Computed values

formula  system  theory  computed band gap [eV]
Ba4PbAt4  (001)-cut slab, approximately 11 Å thick, indexed in the unit cell of the ordered structure  DFT (PBEsol)  0.3